First-principles data

Crystal; Space group; Method; Energy of mixing from SnGe3O8 and SnHf3O8 in the P2 structure [meV/atom]
SnHfGe2O8; P2; r²SCAN; 42.84